DFT results

Within ωB97X-D3(BJ), gaseous SbH2(OMe) (name: dihydrido(methoxo)antimony) is found to have a net atomic charge of antimony in the Hirshfeld scheme of 0.35 e, a net Hirshfeld charge on each monatomic H ligand of the central Sb of -0.06 e and a Hirshfeld partial charge on the methoxido ligand of -0.22 e.

gaseous SbS⁺ (singlet, cation of: antimony monosulfide) was studied in ωB97X-D3(BJ), where its net atomic charge of antimony in the Hirshfeld scheme equals 0.89 e and its net atomic charge of sulfur in the Hirshfeld scheme equals 0.11 e.

Within ωB97X-D3(BJ), gaseous SbCl2(NCO)⁻ (doublet, anion of: dichloro(isocyanato)antimony) is found to have a net atomic charge of antimony in the Hirshfeld scheme of 0.29 e, a minimum Hirshfeld charge on a single Cl atom of -0.45 e, a highest Hirshfeld charge on any Cl atom of -0.44 e, a Hirshfeld charge on the isocyanato ligand of -0.40 e, a Hirshfeld atomic spin population of antimony of 0.81 and a lowest Hirshfeld spin population (N_α − N_β) on one Cl atom of 0.05.

gaseous SbHCl2⁺ (doublet, rearranged, cation of: dichlorohydridoantimony) was studied in ωB97X-D3(BJ), where its net atomic charge of antimony in the Hirshfeld scheme equals 0.65 e, its net atomic charge of hydrogen in the Hirshfeld scheme equals 0.20 e, its minimum Hirshfeld charge on a single Cl atom equals -0.02 e, its highest Hirshfeld charge on any Cl atom equals 0.17 e, its Hirshfeld atomic spin population of antimony equals 0.87 and its Hirshfeld atomic spin population of hydrogen equals 0.00.

Within ωB97X-D3(BJ), gaseous SbI3⁻ (doublet, anion of: antimony triiodide) is found to have a net atomic charge of antimony in the Hirshfeld scheme of 0.13 e, a minimum Hirshfeld charge on a single I atom of -0.46 e, a highest Hirshfeld charge on any I atom of -0.22 e, a Hirshfeld atomic spin population of antimony of 0.78, a lowest Hirshfeld spin population (N_α − N_β) on one I atom of 0.07 and a most positive spin population of an individual iodine atom from Hirshfeld analysis of 0.08.

Within ωB97X-D3(BJ), gaseous SbClBr2 (name: dibromochloroantimony) is found to have a net atomic charge of antimony in the Hirshfeld scheme of 0.44 e, a net atomic charge of chlorine in the Hirshfeld scheme of -0.17 e and a Hirshfeld atomic charge of each Br of -0.14 e.

gaseous SbEtCl2⁻ (doublet, anion of: dichloro(ethyl)antimony) was studied in ωB97X-D3(BJ), where its net atomic charge of antimony in the Hirshfeld scheme equals 0.15 e, its Hirshfeld charge of the ethyl ligand equals -0.22 e, its Hirshfeld atomic charge of each Cl equals -0.46 e, its Hirshfeld atomic spin population of antimony equals 0.83, its Hirshfeld spin population on the ethyl ligand equals 0.07 and its Hirshfeld spin density on each chlorine atom equals 0.05.

Within ωB97X-D3(BJ), gaseous SbPhCl2⁻ (doublet, anion of: dichloro(phenyl)antimony) is found to have a net atomic charge of antimony in the Hirshfeld scheme of 0.21 e, a Hirshfeld charge on the phenyl ligand of -0.34 e, a Hirshfeld atomic charge of each Cl of -0.43 e, a Hirshfeld atomic spin population of antimony of 0.81, a Hirshfeld spin population on the phenyl ligand of 0.10 and a Hirshfeld spin density on each chlorine atom of 0.05.

Within ωB97X-D3(BJ), gaseous SbH2(SiMe3)⁺ (doublet, cation of: dihydrido(trimethylsilyl)antimony) is found to have a net atomic charge of antimony in the Hirshfeld scheme of 0.48 e, a net Hirshfeld charge on each monatomic H ligand of the central Sb of 0.02 e, a Hirshfeld charge on the trimethylsilyl ligand of 0.49 e, a Hirshfeld atomic spin population of antimony of 0.81, a Hirshfeld spin population per terminal H on the central Sb of 0.02 and a Hirshfeld spin population on the trimethylsilyl ligand of 0.15.

Within ωB97X-D3(BJ), gaseous Sb(OEt) (name: ethoxoantimony) is found to have a net atomic charge of antimony in the Hirshfeld scheme of 0.20 e, a sum of Hirshfeld atomic charges over the ethoxo ligand of -0.21 e, a Hirshfeld atomic spin population of antimony of 1.80 and a sum of Hirshfeld atomic spin populations over the ethoxide ligand of 0.20.

Within ωB97X-D3(BJ), gaseous SbCl⁻ (doublet, anion of: antimony monochloride) is found to have a net atomic charge of antimony in the Hirshfeld scheme of -0.60 e, a net atomic charge of chlorine in the Hirshfeld scheme of -0.40 e, a Hirshfeld atomic spin population of antimony of 0.94 and a Hirshfeld atomic spin population of chlorine of 0.06.

Within ωB97X-D3(BJ), gaseous Sb(NMe2)3 (name: tris(dimethylamido)antimony) is found to have a net atomic charge of antimony in the Hirshfeld scheme of 0.45 e and a net Hirshfeld charge of each dimethylamido group of -0.15 e.

gaseous SbH⁻ (doublet, anion of: antimony monohydride) was studied in ωB97X-D3(BJ), where its net atomic charge of antimony in the Hirshfeld scheme equals -0.86 e, its net atomic charge of hydrogen in the Hirshfeld scheme equals -0.14 e, its Hirshfeld atomic spin population of antimony equals 0.98 and its Hirshfeld atomic spin population of hydrogen equals 0.02.

gaseous SbF2Br⁻ (doublet, anion of: bromodifluoroantimony) was studied in ωB97X-D3(BJ), where its net atomic charge of antimony in the Hirshfeld scheme equals 0.23 e, its minimum Hirshfeld charge on a single F atom equals -0.39 e, its highest Hirshfeld charge on any F atom equals -0.30 e, its net atomic charge of bromine in the Hirshfeld scheme equals -0.54 e, its Hirshfeld atomic spin population of antimony equals 0.85 and its Hirshfeld spin density on each fluorine atom equals 0.05.

Within ωB97X-D3(BJ), gaseous SbMe⁻ (doublet, anion of: methylantimony) is found to have a net atomic charge of antimony in the Hirshfeld scheme of -0.71 e, a q_Hirshfeld(CH₃) of -0.29 e, a Hirshfeld atomic spin population of antimony of 0.94 and an integrated Hirshfeld spin density on the methyl group of 0.06.

Within ωB97X-D3(BJ), gaseous SbF4⁺ (singlet, cation of: antimony tetrafluoride) is found to have a net atomic charge of antimony in the Hirshfeld scheme of 1.30 e and a Hirshfeld atomic charge of each F of -0.07 e.

gaseous SbOCl2⁺ (singlet, rearranged, cation of: dichlorooxoantimony) was studied in ωB97X-D3(BJ), where its net atomic charge of antimony in the Hirshfeld scheme equals 0.88 e, its net atomic charge of oxygen in the Hirshfeld scheme equals -0.18 e, its minimum Hirshfeld charge on a single Cl atom equals 0.02 e and its highest Hirshfeld charge on any Cl atom equals 0.27 e.

Within ωB97X-D3(BJ), gaseous SbF2Cl (name: chlorodifluoroantimony) is found to have a net atomic charge of antimony in the Hirshfeld scheme of 0.66 e, a Hirshfeld atomic charge of each F of -0.25 e and a net atomic charge of chlorine in the Hirshfeld scheme of -0.16 e.

Within ωB97X-D3(BJ), gaseous Sb(SH)⁻ (doublet, anion of: (sulfanyl)antimony) is found to have a net atomic charge of antimony in the Hirshfeld scheme of -0.66 e, a net Hirshfeld charge on the hydrosulfide ligand of -0.34 e, a Hirshfeld atomic spin population of antimony of 0.91 and a Hirshfeld spin population on the sulfanyl ligand of 0.10.

gaseous SbHF⁺ (singlet, cation of: fluorohydridoantimony) was studied in ωB97X-D3(BJ), where its net atomic charge of antimony in the Hirshfeld scheme equals 1.12 e, its net atomic charge of hydrogen in the Hirshfeld scheme equals 0.02 e and its net atomic charge of fluorine in the Hirshfeld scheme equals -0.14 e.

gaseous SbCl5⁺ (doublet, cation of: antimony pentachloride) was studied in ωB97X-D3(BJ), where its net atomic charge of antimony in the Hirshfeld scheme equals 0.68 e, its minimum Hirshfeld charge on a single Cl atom equals 0.06 e, its highest Hirshfeld charge on any Cl atom equals 0.10 e, its Hirshfeld atomic spin population of antimony equals 0.00, its lowest Hirshfeld spin population (N_α − N_β) on one Cl atom equals 0.00 and its most positive spin population of an individual chlorine atom from Hirshfeld analysis equals 0.98.

Within ωB97X-D3(BJ), gaseous SbH2(SiMe3)⁻ (doublet, anion of: dihydrido(trimethylsilyl)antimony) (remark: the ion is at best metastable) is found to have a net atomic charge of antimony in the Hirshfeld scheme of -0.35 e, a net Hirshfeld charge on each monatomic H ligand of the central Sb of -0.16 e, a Hirshfeld charge on the trimethylsilyl ligand of -0.32 e, a Hirshfeld atomic spin population of antimony of 0.50, a Hirshfeld spin population per terminal H on the central Sb of 0.19 and a Hirshfeld spin population on the trimethylsilyl ligand of 0.11.

gaseous SbMe2(iPr) (name: isopropyldimethylantimony) was studied in ωB97X-D3(BJ), where its net atomic charge of antimony in the Hirshfeld scheme equals 0.26 e, its net charge on each methyl ligand from Hirshfeld population analysis equals -0.09 e and its Hirshfeld charge of the iPr ligand equals -0.07 e.

gaseous SbOBr2⁻ (singlet, anion of: dibromooxoantimony) was studied in ωB97X-D3(BJ), where its net atomic charge of antimony in the Hirshfeld scheme equals 0.29 e, its net atomic charge of oxygen in the Hirshfeld scheme equals -0.56 e and its Hirshfeld atomic charge of each Br equals -0.36 e.

gaseous Sb(SH)3⁻ (doublet, anion of: tris(sulfanyl)antimony) was studied in ωB97X-D3(BJ), where its net atomic charge of antimony in the Hirshfeld scheme equals 0.08 e, its least positive Hirshfeld charge on one sulfanyl ligand equals -0.44 e, its most positive Hirshfeld charge on one sulfanyl ligand equals -0.22 e, its Hirshfeld atomic spin population of antimony equals 0.76, its lowest Hirshfeld spin population on one sulfanyl ligand equals 0.07 and its highest Hirshfeld spin population on one sulfanyl ligand equals 0.09.

gaseous SbCl2I⁺ (doublet, cation of: dichloroiodoantimony) was studied in ωB97X-D3(BJ), where its net atomic charge of antimony in the Hirshfeld scheme equals 0.66 e, its minimum Hirshfeld charge on a single Cl atom equals -0.04 e, its highest Hirshfeld charge on any Cl atom equals 0.00 e, its net atomic charge of iodine in the Hirshfeld scheme equals 0.38 e, its Hirshfeld atomic spin population of antimony equals 0.00 and its lowest Hirshfeld spin population (N_α − N_β) on one Cl atom equals 0.00.

gaseous SbCl2 (name: antimony dichloride) was studied in ωB97X-D3(BJ), where its net atomic charge of antimony in the Hirshfeld scheme equals 0.36 e, its Hirshfeld atomic charge of each Cl equals -0.18 e, its Hirshfeld atomic spin population of antimony equals 0.84 and its Hirshfeld spin density on each chlorine atom equals 0.08.

Within ωB97X-D3(BJ), gaseous SbHBr2 (name: dibromohydridoantimony) is found to have a net atomic charge of antimony in the Hirshfeld scheme of 0.36 e, a net atomic charge of hydrogen in the Hirshfeld scheme of -0.04 e and a Hirshfeld atomic charge of each Br of -0.16 e.

gaseous Sb(vinyl)2⁺ (singlet, cation of: divinylantimony) was studied in ωB97X-D3(BJ), where its net atomic charge of antimony in the Hirshfeld scheme equals 0.73 e and its Hirshfeld charge on each vinyl ligand equals 0.14 e.

gaseous Sb(OMe)⁻ (doublet, anion of: methoxoantimony) was studied in ωB97X-D3(BJ), where its net atomic charge of antimony in the Hirshfeld scheme equals -0.57 e, its Hirshfeld partial charge on the methoxido ligand equals -0.43 e, its Hirshfeld atomic spin population of antimony equals 0.92 and its OCH3 group spin population (Hirshfeld) equals 0.09.

gaseous SbCl (name: antimony monochloride) was studied in ωB97X-D3(BJ), where its net atomic charge of antimony in the Hirshfeld scheme equals 0.19 e, its net atomic charge of chlorine in the Hirshfeld scheme equals -0.19 e, its Hirshfeld atomic spin population of antimony equals 1.83 and its Hirshfeld atomic spin population of chlorine equals 0.17.

Within ωB97X-D3(BJ), gaseous Sb(NH2)⁺ (doublet, cation of: amidoantimony) is found to have a net atomic charge of antimony in the Hirshfeld scheme of 0.86 e, a Hirshfeld group charge q(NH2) of the amido ligand of 0.14 e, a Hirshfeld atomic spin population of antimony of 0.97 and a Hirshfeld spin population of the amido group of 0.03.